Calculated properties

Crystal  Case  Method  Remark  Segregation energy from its most stable site in bulk Rh (negative if bound) (most stable site) [eV]
Cu at the Σ7(321)[-111] symmetric tilt GB in fcc Rh  1.23 solute atoms per nm²  GGA-PBEsol  the same calculation in r2SCAN missed its lab check  -0.26